DFT results

a Si vacancy with added H near the interface of SiO2 on the polar faces of 4H-SiC, 0.7 Å into the 4H-SiC from interface 1, the Si face, (0001), of 4H-SiC against SiO2
functional: HISS
remark: one site in one model; shallow levels aren't counted; the passivant doesn't stay bonded at the defect; the defect moves or rebonds away from this site; includes a wider rearrangement of the stack; its depth differs with its charge; a broken-symmetry spin state
equilibrium defect charge at E_F − E_V = 0, referenced to the 4H-SiC valence band: 3 e
stable charge state for E_F at the 4H-SiC conduction band minimum: -3 e